Relaxed structures from a DFT study of these cases:
- tricarbonyl(trimethylenemethane)ruthenium adsorbed on α-cristobalite SiO2(101) with 4.9 NH2 per nm²
- the reaction N-H* + Ru(tmm)(CO)3 → N-Ru(CO)3(tmm·H)* (Ru(tmm)(CO)3 = tricarbonyl(trimethylenemethane)ruthenium) on α-cristobalite SiO2(101) with 4.9 NH2 per nm²
- the reaction Ru(tmm)(CO)3 → Ru(tmm)(CO)2* + CO (Ru(tmm)(CO)3 = tricarbonyl(trimethylenemethane)ruthenium) on α-cristobalite SiO2(101) with 4.9 NH2 per nm²

They can include metastable forms and reference structures, such as a clean host or a free molecule. Learned potentials proposed many of the starting structures, and made any amorphous part.

A slab (C6H30N8O58RuSi32), relaxed in r2SCAN+rVV10 with the first 40 atoms held:
135
Lattice="12.8567 0 0 -2.0524 12.6918 0 0 0 30" pbc="T T F"
H 7.08 2.814 6
H 3.353 5.987 6
H -0.375 9.16 6
H 8.755 12.333 6
H 1.73 0.184 6.474
H 10.859 3.357 6.474
H 7.132 6.53 6.474
H 3.405 9.703 6.474
O 5.86 1.102 7.332
O 2.133 4.275 7.332
O 11.262 7.448 7.332
O 7.535 10.621 7.332
Si 6.589 2.542 7.355
Si 2.862 5.715 7.355
Si -0.866 8.888 7.355
Si 8.264 12.061 7.355
Si 2.254 0.294 7.843
O 9.266 0.518 7.774
Si 11.383 3.467 7.843
O 5.539 3.691 7.774
Si 7.656 6.64 7.843
O 1.812 6.864 7.774
Si 3.929 9.813 7.843
O 10.942 10.037 7.774
O 0 2.816 7.898
O 9.129 5.989 7.898
O 5.402 9.162 7.898
O 1.675 12.335 7.898
Si 5.232 0.017 8.345
O 2.383 1.84 8.29
Si 1.505 3.19 8.345
O 11.512 5.013 8.29
Si 10.634 6.363 8.345
O 7.785 8.186 8.29
Si 6.907 9.536 8.345
O 4.058 11.358 8.29
O 7.806 2.577 8.414
O 4.078 5.75 8.414
O 0.351 8.923 8.414
O 9.48 12.096 8.414
Si 9.102 1.718 8.85
Si 1.65 8.067 8.849
Si 10.779 11.241 8.844
O 10.409 2.669 8.866
Si 5.378 4.893 8.854
O 6.682 5.847 8.865
O 2.954 9.02 8.864
O -0.774 12.194 8.866
O 5.265 0.64 9.831
O 1.502 3.809 9.841
O 10.702 6.994 9.825
O 6.938 10.166 9.828
O 8.874 1.139 10.339
O 1.453 7.498 10.345
O 10.57 10.666 10.337
O 5.192 4.334 10.361
Si 4.655 0.425 11.305
Si 0.924 3.567 11.327
O 9.349 5.278 11.271
Si 10.066 6.726 11.276
O 5.525 8.538 11.33
Si 6.315 9.948 11.295
O 1.794 11.717 11.346
O 0.146 2.148 11.364
O 3.656 1.649 11.633
O 9.003 7.906 11.577
O 5.314 11.161 11.635
O -0.091 4.758 11.734
Si 9.454 1.305 11.839
Si -1.727 10.809 11.844
O 10.921 0.642 11.931
Si 5.731 4.522 11.876
Si 1.997 7.694 11.857
O 7.208 3.893 12.043
O 3.461 7.037 12.018
O -0.256 10.17 11.976
O 9.594 2.861 12.253
O 5.831 6.075 12.308
O 2.125 9.248 12.279
O -1.631 12.352 12.325
O 5.844 0.435 12.4
Si 12.426 1.036 12.393
O 2.125 3.601 12.405
Si 8.751 4.243 12.371
O 11.22 6.794 12.409
Si 4.982 7.452 12.406
O 7.521 9.953 12.381
Si 1.255 10.61 12.399
Si 8.811 9.041 12.718
Si 3.446 2.751 12.809
Si -0.315 5.944 12.818
O 0.966 6.934 12.843
O 10.118 9.983 12.805
Si 5.106 12.27 12.81
O 8.463 0.541 12.866
O 4.738 3.729 12.879
N 8.898 4.976 13.913
N 12.578 1.652 13.981
N 5.233 8.123 13.956
N 1.433 11.249 13.967
H 8.687 7.201 14.085
H 5.018 9.109 14.086
H 1.259 12.242 14.093
H 12.084 2.516 14.174
N 8.484 8.199 14.21
N 3.199 2.007 14.317
H 9.843 4.966 14.292
N 4.871 11.52 14.315
N -0.643 5.262 14.353
H 7.468 8.231 14.35
H -1.181 9.178 14.507
H 2.241 1.924 14.63
H 8.266 4.653 14.634
H 3.914 11.42 14.629
H 12.415 0.998 14.736
H 1.038 10.73 14.739
H 0.1 4.71 14.763
H 4.929 7.601 14.766
H 10.079 11.1 14.863
H 3.833 2.175 15.081
H 11.873 5.911 15.053
H 5.503 11.694 15.08
C -1.283 8.958 15.562
C 10.025 10.812 15.905
H -0.574 8.251 15.978
Ru 9.427 8.65 16.211
C 11.025 9.946 16.442
H 9.524 11.496 16.58
C 9.575 6.852 16.704
C 7.776 8.975 17.04
O 9.742 5.764 17.064
O 6.789 9.215 17.589
C 10.73 9.458 17.763
H 11.4 8.731 18.208
H 10.235 10.122 18.462

A slab (C6H30N8O58RuSi32), relaxed in r2SCAN+rVV10 with the first 40 atoms held:
135
Lattice="12.8567 0 0 -2.0524 12.6918 0 0 0 30" pbc="T T F"
H 7.08 2.814 6
H 3.353 5.987 6
H -0.375 9.16 6
H 8.755 12.333 6
H 1.73 0.184 6.474
H 10.859 3.357 6.474
H 7.132 6.53 6.474
H 3.405 9.703 6.474
O 5.86 1.102 7.332
O 2.133 4.275 7.332
O 11.262 7.448 7.332
O 7.535 10.621 7.332
Si 6.589 2.542 7.355
Si 2.862 5.715 7.355
Si -0.866 8.888 7.355
Si 8.264 12.061 7.355
Si 2.254 0.294 7.843
O 9.266 0.518 7.774
Si 11.383 3.467 7.843
O 5.539 3.691 7.774
Si 7.656 6.64 7.843
O 1.812 6.864 7.774
Si 3.929 9.813 7.843
O 10.942 10.037 7.774
O 0 2.816 7.898
O 9.129 5.989 7.898
O 5.402 9.162 7.898
O 1.675 12.335 7.898
Si 5.232 0.017 8.345
O 2.383 1.84 8.29
Si 1.505 3.19 8.345
O 11.512 5.013 8.29
Si 10.634 6.363 8.345
O 7.785 8.186 8.29
Si 6.907 9.536 8.345
O 4.058 11.358 8.29
O 7.806 2.577 8.414
O 4.078 5.75 8.414
O 0.351 8.923 8.414
O 9.48 12.096 8.414
Si 9.101 1.717 8.848
Si 1.651 8.068 8.848
Si 10.778 11.241 8.846
O 10.408 2.67 8.865
Si 5.378 4.892 8.854
O 6.681 5.848 8.865
O 2.954 9.02 8.864
O -0.774 12.193 8.866
O 5.27 0.643 9.83
O 1.515 3.81 9.838
O 10.675 6.991 9.834
O 6.942 10.175 9.82
O 8.874 1.13 10.333
O 1.452 7.499 10.343
O 10.572 10.667 10.341
O 5.199 4.32 10.356
Si 4.664 0.426 11.306
O 0.157 2.139 11.348
Si 0.932 3.558 11.319
O 9.344 5.279 11.298
Si 10.06 6.726 11.299
O 5.534 8.545 11.323
Si 6.315 9.962 11.285
O 1.804 11.717 11.339
O 3.662 1.648 11.635
O 9.002 7.899 11.645
O 5.313 11.173 11.617
O -0.089 4.748 11.716
Si 9.463 1.293 11.829
Si -1.715 10.813 11.845
O 10.931 0.628 11.912
Si 5.738 4.511 11.871
Si 2.006 7.692 11.851
O 3.472 7.037 12
O -0.243 10.174 11.967
O 7.212 3.878 12.052
O 9.607 2.852 12.234
O 5.843 6.07 12.281
O 2.132 9.244 12.281
O -1.62 12.354 12.327
O 5.848 0.438 12.407
Si 12.431 1.036 12.384
O 2.125 3.596 12.407
Si 8.755 4.225 12.384
O 11.235 6.782 12.416
Si 4.995 7.446 12.386
O 7.527 9.982 12.361
Si 1.267 10.611 12.393
Si 8.807 9.079 12.741
Si 3.449 2.75 12.81
Si -0.297 5.929 12.804
O 0.981 6.924 12.837
O 10.138 9.987 12.817
Si 5.111 12.27 12.808
O 8.475 0.534 12.859
O 4.738 3.732 12.877
N 8.91 4.915 13.942
N 5.259 8.097 13.941
N 12.562 1.671 13.967
N 1.451 11.256 13.956
H 12.072 2.546 14.122
H 5.035 9.079 14.088
H 1.259 12.245 14.091
H 7.433 8.119 14.247
N 3.199 2.008 14.319
H 9.855 4.891 14.316
N -0.589 5.215 14.337
N 8.432 8.36 14.284
N 4.875 11.526 14.306
H 8.953 11.649 14.292
H 8.917 7.473 14.408
H 2.241 1.923 14.635
H 8.266 4.587 14.649
H 12.32 1.029 14.713
H 0.157 4.615 14.671
H 1.121 10.726 14.749
H 3.936 11.416 14.662
H 4.97 7.567 14.752
H 11.01 10.363 14.979
H 5.584 11.486 15.019
H 3.841 2.153 15.08
H -0.823 5.859 15.083
C 8.651 11.63 15.333
H 7.826 12.284 15.594
C 10.638 10.385 15.995
Ru 8.547 9.546 16.206
C 9.613 11.314 16.345
C 6.715 9.475 16.583
H -1.539 10.058 16.773
O 5.601 9.506 16.895
C 9.007 8.055 17.246
C 9.044 11.102 17.65
O 9.331 7.179 17.925
H 8.205 11.716 17.954
H 9.698 10.78 18.451

A slab (H24N8O56Si32), relaxed in r2SCAN+rVV10 with the first 40 atoms held:
120
Lattice="12.8567 0 0 -2.0524 12.6918 0 0 0 30" pbc="T T F"
H 7.08 2.814 6
H 3.353 5.987 6
H -0.375 9.16 6
H 8.755 12.333 6
H 1.73 0.184 6.474
H 10.859 3.357 6.474
H 7.132 6.53 6.474
H 3.405 9.703 6.474
O 5.86 1.102 7.332
O 2.133 4.275 7.332
O 11.262 7.448 7.332
O 7.535 10.621 7.332
Si 6.589 2.542 7.355
Si 2.862 5.715 7.355
Si -0.866 8.888 7.355
Si 8.264 12.061 7.355
Si 2.254 0.295 7.843
O 9.267 0.518 7.774
Si 11.383 3.467 7.843
O 5.539 3.691 7.774
Si 7.656 6.64 7.843
O 1.812 6.864 7.774
Si 3.929 9.813 7.843
O 10.941 10.037 7.774
O 0 2.816 7.898
O 9.129 5.989 7.898
O 5.402 9.162 7.898
O 1.675 12.335 7.898
Si 5.232 0.017 8.345
O 2.383 1.84 8.29
Si 1.505 3.19 8.345
O 11.512 5.013 8.29
Si 10.634 6.363 8.345
O 7.785 8.186 8.29
Si 6.907 9.536 8.345
O 4.058 11.358 8.29
O 7.806 2.577 8.414
O 4.078 5.75 8.414
O 0.351 8.923 8.414
O 9.481 12.096 8.414
Si 9.104 1.719 8.852
O 10.408 2.673 8.866
Si 5.376 4.892 8.852
O 6.681 5.846 8.866
Si 1.648 8.065 8.852
O 2.953 9.018 8.865
Si 10.778 11.238 8.852
O -0.774 12.192 8.865
O 5.265 0.656 9.823
O 1.536 3.828 9.823
O 10.666 7.002 9.823
O 6.94 10.173 9.823
O 8.902 1.154 10.353
O 5.172 4.327 10.353
O 1.445 7.502 10.354
O 10.574 10.673 10.353
Si 4.662 0.421 11.296
O 0.161 2.176 11.328
Si 0.936 3.596 11.296
O 9.293 5.349 11.329
Si 10.066 6.77 11.297
O 5.564 8.521 11.329
Si 6.339 9.942 11.297
O 1.837 11.692 11.325
O 3.636 1.618 11.642
O -0.092 4.792 11.642
O 9.039 7.967 11.64
O 5.314 11.14 11.64
Si 9.464 1.325 11.86
Si 5.736 4.497 11.861
Si 2.009 7.671 11.862
Si -1.718 10.843 11.86
O 10.939 0.684 11.988
O 7.211 3.858 11.984
O 3.483 7.031 11.986
O -0.244 10.202 11.984
O 9.572 2.878 12.301
O 5.843 6.05 12.303
O 2.116 9.223 12.307
O -1.609 12.396 12.301
O 5.862 0.447 12.378
Si 12.46 1.087 12.388
O 2.138 3.622 12.375
Si 8.732 4.26 12.388
O 11.268 6.798 12.375
Si 5.004 7.433 12.389
O 7.538 9.968 12.378
Si 1.277 10.607 12.388
Si 3.439 2.748 12.793
Si -0.289 5.922 12.793
Si 8.841 9.096 12.793
Si 5.114 12.268 12.793
O 8.472 0.535 12.87
O 4.746 3.704 12.871
O 1.018 6.879 12.872
O 10.148 10.054 12.871
N -0.174 1.745 13.949
N 8.95 4.919 13.948
N 5.223 8.094 13.949
N 1.492 11.272 13.945
H -0.346 2.74 14.075
H 8.778 5.914 14.072
H 5.046 9.088 14.072
H 1.321 12.268 14.065
N 3.183 2.001 14.306
N -0.543 5.175 14.307
N 8.589 8.348 14.307
N 4.861 11.523 14.308
H 2.203 1.885 14.546
H 11.333 5.047 14.54
H 7.611 8.234 14.554
H 3.884 11.416 14.562
H 12.319 1.23 14.738
H 8.579 4.407 14.735
H 4.857 7.58 14.737
H 1.124 10.762 14.735
H 3.712 2.333 15.098
H -0.03 5.524 15.101
H 9.127 8.669 15.096
H 5.41 11.834 15.093

A slab (C7H30N8O59RuSi32), relaxed in r2SCAN+rVV10 with the first 40 atoms held:
137
Lattice="12.8567 0 0 -2.0524 12.6918 0 0 0 30" pbc="T T F"
H 7.08 2.814 6
H 3.353 5.987 6
H -0.375 9.16 6
H 8.755 12.333 6
H 1.73 0.184 6.474
H 10.859 3.357 6.474
H 7.132 6.53 6.474
H 3.405 9.703 6.474
O 5.86 1.102 7.332
O 2.133 4.275 7.332
O 11.262 7.448 7.332
O 7.535 10.621 7.332
Si 6.589 2.542 7.355
Si 2.862 5.715 7.355
Si -0.866 8.888 7.355
Si 8.264 12.061 7.355
Si 2.254 0.294 7.843
O 9.266 0.518 7.774
Si 11.383 3.467 7.843
O 5.539 3.691 7.774
Si 7.656 6.64 7.843
O 1.812 6.864 7.774
Si 3.929 9.813 7.843
O 10.942 10.037 7.774
O 0 2.816 7.898
O 9.129 5.989 7.898
O 5.402 9.162 7.898
O 1.675 12.335 7.898
Si 5.232 0.017 8.345
O 2.383 1.84 8.29
Si 1.505 3.19 8.345
O 11.512 5.013 8.29
Si 10.634 6.363 8.345
O 7.785 8.186 8.29
Si 6.907 9.536 8.345
O 4.058 11.358 8.29
O 7.806 2.577 8.414
O 4.078 5.75 8.414
O 0.351 8.923 8.414
O 9.48 12.096 8.414
Si 9.101 1.717 8.847
Si 1.65 8.067 8.848
O 10.407 2.67 8.866
Si 5.377 4.892 8.854
O 6.681 5.848 8.865
O 2.954 9.02 8.864
Si 10.779 11.24 8.851
O -0.773 12.193 8.865
O 5.265 0.64 9.83
O 1.511 3.824 9.833
O 10.696 6.992 9.829
O 6.933 10.17 9.826
O 8.869 1.124 10.329
O 1.454 7.495 10.342
O 5.194 4.327 10.358
O 10.575 10.679 10.352
Si 4.653 0.427 11.304
O 0.157 2.142 11.321
Si 0.924 3.567 11.313
O 9.328 5.286 11.269
Si 10.065 6.723 11.283
O 5.521 8.536 11.323
Si 6.302 9.952 11.288
O 1.789 11.72 11.345
O 3.654 1.651 11.63
O 9.013 7.912 11.598
O 5.295 11.158 11.631
O -0.099 4.749 11.727
Si 9.459 1.296 11.824
O 10.927 0.637 11.909
Si 5.73 4.514 11.874
Si 1.99 7.693 11.856
Si -1.732 10.83 11.867
O 3.456 7.038 12.024
O -0.263 10.186 12.003
O 7.205 3.883 12.051
O 9.598 2.857 12.217
O 5.831 6.072 12.294
O 2.119 9.248 12.274
O -1.631 12.373 12.345
O 5.843 0.441 12.398
Si 12.424 1.059 12.376
O 2.121 3.602 12.397
Si 8.751 4.232 12.361
O 11.216 6.767 12.421
Si 4.981 7.446 12.395
O 7.509 9.963 12.372
Si 1.256 10.613 12.402
Si 8.804 9.064 12.714
Si 3.439 2.752 12.805
Si -0.309 5.924 12.828
O 0.959 6.933 12.836
O 10.103 10.009 12.828
Si 5.106 12.274 12.803
O 8.466 0.54 12.855
O 4.731 3.73 12.878
N 12.56 1.75 13.933
N 8.922 4.934 13.914
N 5.256 8.109 13.949
H 12.115 2.657 14.036
N 1.475 11.25 13.966
H 5.049 9.097 14.084
H 1.282 12.238 14.108
H 8.788 7.295 14.218
H 7.397 8.137 14.224
N 8.422 8.252 14.223
N 3.188 2.004 14.313
H 9.878 4.934 14.266
N 4.889 11.52 14.313
N -0.591 5.217 14.357
H 2.224 1.928 14.614
H 8.313 4.569 14.635
H 10.962 8.332 14.571
H 3.927 11.408 14.612
H 12.257 1.16 14.697
H 0.149 4.597 14.668
H 4.934 7.589 14.754
H 1.137 10.714 14.753
H 3.806 2.199 15.083
H -0.786 5.856 15.128
H 5.489 11.775 15.081
O 8.886 12.055 15.168
C 8.897 10.949 15.479
C 11.028 8.645 15.615
H -1.015 9.365 15.725
H 9.215 6.489 15.987
Ru 8.981 9.151 16.174
C 11.035 7.525 16.593
C 9.605 7.146 16.768
C 7.153 8.985 16.793
O 6.096 8.836 17.21
H 0.184 7.6 17.266
C -0.796 7.147 17.37
H 9.352 6.739 17.746
C 9.609 9.748 17.827
H -0.932 6.421 18.165
O 10.001 10.112 18.84
